Simulation summary

| formula | symmetry | case | theory | remark | result |
|---|---|---|---|---|---|
| Hg$_{2}$Au$_{2}$La | I4/mmm, #139 | - | MACE-MPA-0 (machine-learned potential) | - | ΔH$_{f}$ -0.44 eV/atom |
| Al$_{2}$Ag$_{2}$STe$_{3}$ | P1, #1 | - | PBEsol0 | - | computed band-gap energy 2.72 eV |
| NiFe$_{2}$Rh$_{6}$Ti$_{3}$ | C2/m, #12 | - | r²SCAN | doubtful | ΔH$_{f}$ -0.59 eV/atom |
| TiSnBr$_{6}$ | Fm$\bar{3}$m, #225 | - | SevenNet-0 (machine-learned potential) | - | modulus of rigidity (Hill average) 8.75 GPa; E$_{VRH}$ 23.70 GPa; elastic stiffness constant C$_{11}$ 56.98 GPa; elastic stiffness constant C$_{12}$ 12.14 GPa; elastic stiffness constant C$_{44}$ 4.09 GPa; ν$_{H}$ 0.354 |
| C$_{14}$H$_{12}$N$_{2}$O$_{4}$ | P$\bar{1}$, #2 | +1.6% (001) biaxial strain, out-of-plane dimension fixed | r2SCAN+rVV10 | - | computed smallest direct gap 3.098 eV |
| Be$_{3}$Hg$_{2}$SSe$_{4}$ | R3m, #160 | - | HSE | - | computed band-gap energy 1.04 eV |
| Al4PAs3 | Amm2 | - | GFN1-xTB (tight binding) | - | B$_{0}$ 68 GPa |
| NbLa$_{2}$MgO$_{6}$ | R$\bar{3}$, #148 | - | mBEEF | doubtful: a missing or small moment may come from starting with too little spin, or none | DOS within ~0.2 eV of E$_{F}$ 0.446 states/eV per atom |